Calculated properties

| Crystal | Case | Method | Remark | Zn 1s XPS binding energy shift (initial-state approximation) referenced to the mean of all Zn sites in the defect-free film [eV] | Initial-state Zn 1s core-level binding energy shift relative to the same atom in the defect-free structure [eV] |
|---|---|---|---|---|---|
| amorphous InGaZnO$_{4}$ (a-InGaZnO$_{4}$) | Zn atom (bonded to 4 O; 3.55 Å from the defect) at an O vacancy holding one H (charge -1; as H on metal; the missing O was bonded to 2 Ga and 1 Zn; nearest metals Ga at 1.9 Å, Zn at 2.1 Å, Ga at 2.7 Å, Ga at 3.1 Å and Zn at 3.4 Å) | r2SCAN | not checked against measurements; a learned potential made the glass; it may ionize in a larger cell; metals trap two of the electrons, and in HSE06 such forms are almost never as stable as charge +1; without the cell's charged background, about 0.2 eV higher per unit of positive charge; with the core hole its sign may differ | 0.21 | 0.03 |